DFT results

tetragonal Sc<sub>2</sub>RhPd (P4/mmm, no. 123) by MACE-MPA-0 (machine-learned potential) -> bulk modulus 117 GPa
tetragonal Rh<sub>3</sub>Si (I4/mcm, no. 140) by GGA-PBEsol -> bulk modulus 268 GPa
monoclinic Cr<sub>2</sub>Ag<sub>2</sub>SbS<sub>6</sub> (C2/m, no. 12) by r²SCAN -> bulk modulus 54 GPa
La4Te3S (R-3m) by GGA-PBEsol -> bulk modulus 67 GPa
orthorhombic MgZn<sub>6</sub>Ga<sub>2</sub> (Immm, no. 71) by SevenNet-0 (machine-learned potential) -> bulk modulus 57 GPa
monoclinic Cu<sub>2</sub>HfSe<sub>2</sub>Te (C2/m, no. 12) by PET-OMat-S (machine-learned potential) -> bulk modulus 40 GPa
tetragonal MgLaGa<sub>2</sub>Al (I-4m2, no. 119) by GGA-PBEsol -> bulk modulus 69 GPa
Ga3Al3P2As4 (Pm) by PET-OMat-S+D3(BJ) (machine-learned potential) -> bulk modulus 74 GPa
monoclinic CoCu<sub>5</sub> (Pm, no. 6) by r²SCAN -> bulk modulus 164 GPa
orthorhombic Ti<sub>2</sub>N<sub>2</sub>O (Cmc2<sub>1</sub>, no. 36) by GGA-PBEsol -> bulk modulus 103 GPa
tetragonal AlB<sub>2</sub>N<sub>2</sub>P (I-4m2, no. 119) by optB88-vdW -> bulk modulus 208 GPa
Mg2SnSiAs4 (I-4) by GGA-PBEsol -> bulk modulus 56 GPa
monoclinic RhSnTe (P2<sub>1</sub>/c, no. 14) by GGA-PBEsol -> bulk modulus 108 GPa
Sc2ZrIn (I-4m2) by MACE-MPA-0 (machine-learned potential) -> bulk modulus 70 GPa
orthorhombic Rb<sub>4</sub>IBr<sub>3</sub>F<sub>4</sub> (Amm2, no. 38) by SevenNet-l3i5 (machine-learned potential) -> bulk modulus 17 GPa
cubic Ti<sub>6</sub>TeSe (Pm-3, no. 200) by r²SCAN -> bulk modulus 121 GPa
tetragonal La<sub>2</sub>Ag<sub>3</sub>CuAl<sub>4</sub> (P-4m2, no. 115) by HSE06 -> bulk modulus 79 GPa
hexagonal AuCuGa<sub>2</sub>O<sub>4</sub> (P-6m2, no. 187) by GGA-PBEsol -> bulk modulus 172 GPa
Hf3GaC (Cmcm) by GGA-PBEsol -> bulk modulus 156 GPa
Hf3TiP5 (Cm) by PET-MAD-S 1.6 (machine-learned potential) -> bulk modulus 108 GPa
tetragonal TaNi<sub>4</sub>P<sub>2</sub> (P4<sub>2</sub>/mnm, no. 136) by MACE-MPA-0 (machine-learned potential) -> bulk modulus 196 GPa
MnFe3Pt4Ni5 (Cm) by PET-OMat-S (machine-learned potential) -> bulk modulus 182 GPa
monoclinic Cu<sub>2</sub>Ga<sub>4</sub>P<sub>2</sub>SeS<sub>3</sub> (C2, no. 5) by GGA-PBEsol -> bulk modulus 83 GPa
trigonal Ta<sub>5</sub>Mo (P-3m1, no. 164) by PET-OMat-S (machine-learned potential) -> bulk modulus 194 GPa
orthorhombic Y<sub>2</sub>Sc<sub>2</sub>BiTe<sub>3</sub> (Cmmm, no. 65) by GGA-PBEsol -> bulk modulus 66 GPa
monoclinic MgHgZn<sub>2</sub>Se<sub>2</sub>S<sub>2</sub> (Cm, no. 8) by SevenNet-l3i5 (machine-learned potential) -> bulk modulus 53 GPa
orthorhombic WNi<sub>2</sub>Co (Ama2, no. 40) by r²SCAN -> bulk modulus 282 GPa
tetragonal BaMg<sub>6</sub>Al<sub>2</sub> (P4/mmm, no. 123) by MACE-MPA-0 (machine-learned potential) -> bulk modulus 39 GPa
monoclinic Ca<sub>4</sub>SnGeTe<sub>6</sub> (C2/m, no. 12) by PBE0 -> bulk modulus 42 GPa
monoclinic Ca<sub>2</sub>GaGeAs (P2<sub>1</sub>/m, no. 11) by PET-OMAD-S (machine-learned potential) -> bulk modulus 35 GPa
body-centered cubic Nb by r²SCAN -> bulk modulus 176 GPa; vs experiment: bulk modulus 169 GPa (298 K, isothermal, ultrasonic)
Nb5Cr (Cmmm) by MACE-MPA-0 (machine-learned potential) -> bulk modulus 186 GPa